DFT results

Formula; Case; Method; Remark; Result
bare monoclinic HfO2(-111); one impact of a neutral 50 eV Ar atom, incident at 75° from the normal, on a line that passes 0.52 Å from O at the top and 1.84 Å from Hf 0.9 Å below the top, slab at 0 K, at the moment of the greatest force on the projectile; r2SCAN+rVV10 on r2SCAN geometries; "not checked against measurements; one trajectory, not a mean"; relative potential energy (reference: substrate at rest, projectile far from the surface) 13.99 eV
a-SiO2 with a free-OH surface coverage of 1.4 groups/nm²; "etch step (*O)2SiF2 + H2O(g) → (*O)SiF2(OH) + *OH (H2O breaking the Si-O back bond; once the site has reacted with 1 HF), at the Si that starts bonded to F at 1.58, F at 1.58, O at 1.59 and O at 1.61 Å, whose 1.61 Å bond breaks, 1.45 nm² cell"; r2SCAN+rVV10; "one patch of a glass that a learned potential made; one site of one small amorphous model; the surface is metastable, as it has a lower form"; "Si-O distance at the transition state (a bond that the reaction forms) 1.75 Å; O-H distance at the transition state (a bond that the reaction forms) 1.23 Å; oxygen–hydrogen separation in the transition state for the bond that breaks 1.19 Å; silicon–oxygen separation in the transition state for the bond that breaks 1.89 Å; ν_imag(TS) (lower bound) 1068 1/cm"